Computed values

ordered PbZr₀.₅Ti₀.₅O₃ in R3m, rhombohedral, Bi on the Zr site (Bi_{Zr}) / DD-RSH-CAM (remark: this charge state isn't settled) / d_min(Bi–O), q = +1 2.03 Å / Δr(Bi) from the lattice site, q = +1 0.11 Å / d_min(Bi–O), q = -1 2.17 Å / Δr(Bi) from the lattice site, q = -1 0.09 Å
MgAl2O4 spinel in Fd-3m, Bi on Mg's site / DD-RSH-CAM / d_min(Bi–O), q = 0 2.12 Å / Δr(Bi) from the lattice site, q = 0 0.32 Å / d_min(Bi–O), q = -1 2.15 Å / Δr(Bi) from the lattice site, q = -1 0.46 Å
ferroelectric lithium tantalate, Bi on the Li site (Bi_{Li}) / DD-RSH-CAM (remark: this charge state isn't settled) / d_min(Bi–O), q = +4 2.03 Å / Δr(Bi) from the lattice site, q = +4 0.06 Å / d_min(Bi–O), q = +2 2.24 Å / Δr(Bi) from the lattice site, q = +2 0.26 Å